Computed values

- SiHF$_{2}$ adsorbate on Ir(211): rev-vdW-DF2 (remark: this method missed its lab check) formation energy E$_{f}$ with respect to gaseous HF, SiH$_{4}$ and H$_{2}$ -3.87 eV
- elementary step cyclo[C(C(C)(CH$_{3}$))CHCHC(CH$_{2}$)CHCH]* + O* -> cyclo[C(C(C)(CH$_{3}$))CHCC(CH$_{2}$)CHCH]* + OH* on the Ru(0001) surface: rev-vdW-DF2 (remark: not checked against measurements) energy change of the surface reaction, each species adsorbed on its own 1.03 eV
- amorphous InGaZnO$_{4}$ (6.9 OH/nm²), etch step *In + *OH + HI(g) → *In-I + H2O(g) (HI turning OH into H2O, with its I going to In), 1.16 nm² cell: r2SCAN+rVV10 (remark: one patch of a glass that a learned potential made; the surface is metastable, as it has a lower form) bond distance of the new In–I bond in the final state 2.77 Å
- oxygen vacancy with 2 incorporated fluorine atoms near the interface of amorphous HfO$_{2}$ on amorphous InGaZn$_{4}$O$_{7}$, 2.7 Å into the amorphous InGaZn4O7 from interface 1: HSE06 (remark: one site in one model; includes a wider rearrangement of the stack; a lower structure may be missing; not checked against measurements) ΔE$_{pass}$ relative to F$_{2}$ molecules, E$_{F}$ at mid-gap of a-InGaZn$_{4}$O$_{7}$ (negative = exothermic) -4.80 eV, ΔE$_{rxn}$ for passivation from 2 HF releasing H$_{2}$ (exothermic negative), at mid-gap E$_{F}$ of amorphous InGaZn$_{4}$O$_{7}$ 1.01 eV
- amorphous oxide of In and Zn in the atomic ratio 2:1, In atom (bonded to 5 O; 3.66 Å from the defect) at interstitial H (charge -1; as H on metal; nearest metals In at 1.8 Å, In at 1.9 Å, Zn at 2.9 Å, In at 3.0 Å and Zn at 3.4 Å): r2SCAN (remark: such values missed their lab check, which had only other elements; a learned potential made the glass; usually not the lowest form at this charge) nuclear quadrupole interaction constant C_Q(¹¹⁵In) 245 MHz, electric field gradient asymmetry parameter 0.55
- c-ZrO$_{2}$ (111) slab in vacuum (Fm-3m, 5 cation layers), at +1.5% biaxial strain, bare, held to its symmetry: LDA on r2SCAN+rVV10 geometries (remark: not checked against measurements; keeps its phase only while its symmetry is held) surface energy per unit area (mean of both faces, relative to the equally strained crystal) 1.4 J m⁻², ΔE vs. unstrained bulk m-phase (P21/c) 526.0 meV per cation, size of the vacuum-level shift from one face to the other 0.00 eV
- reaction SiHI2* → SiHI* + I* on Si-terminated ZrSi2(021) (axes c < a < b): harmonic transition-state theory on r2SCAN+rVV10//rev-vdW-DF2 (remark: the same calculation in rev-vdW-DF2 missed its lab check on barriers) log10 of the forward rate constant in s⁻¹ at 200 °C 12.0, log10 of the forward rate constant in s⁻¹ at 300 °C 12.1, log10 of the forward rate constant in s⁻¹ at 400 °C 12.2, log10 k$_{b}$ (s⁻¹ per site, unit coverages) at 300 °C 3.1
- Σ5 (310)[001] symmetric tilt grain boundary in bcc Mo: RPBE (remark: not checked against measurements) separation energy 4.23 J m⁻²
- P-doped silica glass (PSG, atomic P/Si = 1/8, Si$_{32}$P$_{4}$O$_{74}$ supercell), one H2O molecule, at one cell's bottleneck, in a ring of 6 Si, 1 P and 7 O atoms, centred 2.32 Å from the nearest atom of the undisturbed glass, closest contact H to O 2.05 Å: transition-state theory on r2SCAN+rVV10 (remark: not checked against measurements; the glass is a bond-switching model; may hold only below about 10^4 Pa; one of the path's saddles is unconfirmed, so the barrier may be too low; uncertain by an order of magnitude or more; a real film may be far more permeable) log10 of that cell's dilute-gas permeability in mol/(m s Pa) at 25 °C -16.2
- gas-phase dissociative ionization e⁻ + ZnMe2(PMe3) → ZnMe(PMe3)⁺ + CH3 + 2 e⁻: ωB97M-V//ωB97X-D3(BJ) (remark: not checked against measurements) 0 K thermochemical threshold energy 7.54 eV
- K adatom on a free-standing 1T-SnS$_{2}$ monolayer with a nearest-neighbour S divacancy across the layer, one vacancy in the top and one in the bottom face: RPBE on r2SCAN+rVV10 geometries (remark: not checked against measurements; the highest hop lies on one face, not in the crossing) through-sheet diffusion barrier from where the atom lands 1.12 eV
- TiSi (Pnma), 0.2 at.% excess Si: r2SCAN + transition-state theory with r2SCAN vibrations (remark: this method missed its lab check on diffusion in compounds; leaves out a mechanism that could be faster; a lower path may exist) local Arrhenius slope −k$_{B}$ ∂ln D/∂(1/T) at 300 °C for net-transport, non-tracer D of whole formula units along b 3.52 eV, log10 of the mass-transport (not tracer) diffusion coefficient of whole formula units in cm²/s at 100 °C along the b axis -50.6, log10 of the mass-transport (not tracer) diffusion coefficient of whole formula units in cm²/s at 300 °C along the b axis -34.0, log10 of the mass-transport (not tracer) diffusion coefficient of whole formula units in cm²/s at 400 °C along the b axis -29.4, Arrhenius prefactor for net mass transport of formula units along [010], non-tracer diffusivity 0.0008 cm²/s, diffusional activation volume, net transport of stoichiometric formula units rather than tracer, b direction 1.20 atomic volumes
- Mo_Ni substitutional defect at the (110) twin boundary in MnP-type NiSi, substituting on the most compressed Ni site, one solute atom per 0.68 nm²: r2SCAN (remark: not checked against measurements) segregation energy E$_{seg}$ (zero: solute substituting in bulk NiSi, negative: bound) -0.09 eV
- clean Si-Co-Si trilayer-terminated CoSi$_{2}$(111), Cl atom (bonded to Si and Co of the surface) of reacted TaCl5 (split into Cl3Ta (on Co and Si), Cl (on Si) and Cl (on Co and Si)), coverage 0.91 per nm²: PBEsol ΔSCF on r2SCAN+rVV10 geometries (remark: its lab check passed, but had no case like this; other products may be lower) binding energy of the Cl 2p3/2 photoemission line (zero at the Fermi level, calibrated using one measured line) 198.80 eV
- BeO (#186), I2-type BSF on (0001), under 3% tensile strain along the plane's normal, counting the work against that constant stress, repeated every 50 Å: r2SCAN (remark: not checked against measurements) calculated band-gap shrinkage 0.066 eV, valence-band offset relative to the perfect crystal (positive when the edge is higher) 0.045 eV, CBM shift relative to the perfect crystal -0.021 eV
- hexagonal GaN, Ru interstitial, in its lowest form at each charge: HSE06 (remark: the spin is unsure; not checked against measurements) algebraically smallest eigenvalue of P$_{ij}$, the elastic dipole tensor, in the 0 charge state (positive if the crystal expands) 23.1 eV, median of the three elastic dipole tensor eigenvalues for the defect with charge 0 (positive when the crystal tends to expand) 23.5 eV, largest eigenvalue of the defect force-dipole tensor at charge 0 (positive when the defect expands the lattice) 31.7 eV
- columnar-ordered Sc-substituted wurtzite AlN (Sc on 25% of cation sites, filled columns parallel to the c axis), stress-free, Al36Sc12N48 cell: LDA (remark: the same calculation in r2SCAN+rVV10 missed its lab check) ε∞ (E ⊥ c) 5.16, extraordinary component of the high-frequency dielectric tensor, E ∥ c 5.39
- amorphous In-Ga-Zn oxide (In:Ga:Zn = 3:1:2), O atom (bonded to 1 In, 1 Ga and 1 Zn; 3.78 Å from the defect) at interstitial H (charge +1; as a hydroxyl; nearest metals Ga at 2.7 Å, In at 2.8 Å, In at 2.8 Å, In at 2.8 Å and Zn at 2.9 Å): LAK on r2SCAN geometries (remark: such values missed their lab check; a learned potential made the glass; includes a lasting rearrangement of the glass) ¹⁷O quadrupole coupling constant (C_Q) 5.41 MHz
- a-SiOCN (11 at.% H, Si$_{40}$O$_{40}$N$_{18}$C$_{10}$H$_{14}$ supercell), one N2 molecule, at one cell's bottleneck, in a ring of 7 Si, 2 N and 5 O atoms, centred 1.76 Å from the nearest atom of the undisturbed glass, closest contact N to O 2.38 Å: PBE0-D3(BJ) on r2SCAN+rVV10 geometries (remark: not checked against measurements; the glass is a bond-switching model; for the intact gas, which may also react with the glass) permeation energy barrier ΔE$_{perm}$ (top of the easiest pathway through the glass, with the free gas as zero) 2.13 eV, activation energy for diffusion, from the most stable site to the top of the easiest path through the glass 2.46 eV
- gaseous Zn(C2H5)I: PBE0-D3(BJ) μ 2.37 D, HOMO energy -7.50 eV, calculated HOMO-LUMO gap 6.69 eV, E$_{ZPE}$ 171.7 kJ/mol, entropy S°(T) at T = 298 K 349 J/(mol K)
- short-circuited LaNiO$_{3}$(001)/Hf$_{0.5}$Zr$_{0.5}$O$_{2}$(001)/LaNiO$_{3}$(001) capacitor with a polar Pca2_1 film and LaO-terminated electrodes, 8 cation planes thick, ordered alloy, cubic perovskite LaNiO3 strained to fit the film, abrupt single-domain model, polarization counted from cubic fluorite: LDA on r2SCAN+rVV10 geometries (remark: the same calculation in HSE06 missed its lab check; the electrode is strained by up to 6.2%; an electrode reconstructed) Φ$_{n}$ (P pointing away from the interface) 2.68 eV, electron injection barrier at the electrode to which the polarization points 2.34 eV, E$_{F}$ − E$_{V}$ at the interface that the polarisation points away from 1.28 eV, hole barrier Φ$_{h}$ at the interface with positive bound polarization charge 1.61 eV
- Si(100)-(2×1) with one Si–NH$_{2}$ and one Si–H on every dimer (same-side NH$_{2}$ ordering along the row), reaction N-H* + AlMe2(OiPr) → N-AlMe(OiPr)* + CH4 (first ligand exchange), 1.18 nm² cell: HSE06-D3(BJ)//r2SCAN+rVV10 (remark: not checked against measurements) reactant E$_{ad}$ (negative for exothermic adsorption) -1.65 eV, ΔE from infinitely separated reactants to infinitely separated products -1.41 eV, reaction energy ΔE at the best site sampled, with reactants and products at infinite separation -2.25 eV, energy of the adsorbed products relative to the separated reactants, prior to desorption -1.64 eV, desorption energy of the gas-phase product 0.22 eV
- otherwise hydrogen-covered GaN (0001) face with a single In atom incorporated at the closest equivalent outermost-layer site not directly bonded to the reaction center, reaction NH3(g) + CH3* → NH2* + CH4(g) (exchange with a surface group; the molecule's H atom bonds to the surface group's C atom, and the rest of the molecule stays on the surface) at a surface Ga atom, H on three top atoms in four, a neighbouring Ga bears H, 1.05 nm² cell: ωB97M-V//r2SCAN+rVV10 (remark: not checked against measurements) pre-reaction adsorption energy, negative when bound -1.96 eV, reaction energy after desorption of the gaseous product, relative to the separated reactants -0.73 eV, ΔE$_{rxn}$ from the separated reactants to the adsorbed products, prior to desorption -0.67 eV
- InP (F-43m) with S on 3.7% of the P sites (7.3×10²⁰ cm⁻³), periodic array of neutral dopants, at the undoped r2SCAN+rVV10 lattice, no spin-orbit coupling: HSE06 on r2SCAN geometries (remark: not checked against measurements) VBM energy of the doped crystal relative to the pristine VBM, after alignment at the host cores -0.070 eV, VBM spectral weight 97 %, sulfur character of the valence band edge 1.1 %, change in CBM energy due to doping, with the host atom cores as reference -0.193 eV, fraction of spectral weight preserved at the conduction band edge 91 %, S-projected weight of the conduction-band edge 3.5 %